Task: estimate the PBE+D3 result for demicheleite-(Br) (BiSBr).
Answer: mean electron mass 0.38 m_e

Q: What does DFT-PBE give for KScSn2O6 [Pmm2]?
A: The mean electron mass is 0.29 m_e.